* Pd5PtSn2 (Pbam): r2SCAN meta-GGA EFG tensor eigenvalue Vzz for Pt -18.6 ×10²¹ V/m², EFG asymmetry parameter η at the Pt site 0.00
* LaAuSe2 (Pbcm), Au-197 Mossbauer data: r2SCAN+rVV10 quadrupole splitting ΔEQ of Au 4.39 mm/s, EFG tensor eigenvalue Vzz for Au 40.0 ×10²¹ V/m², EFG asymmetry parameter η at the Au site 0.46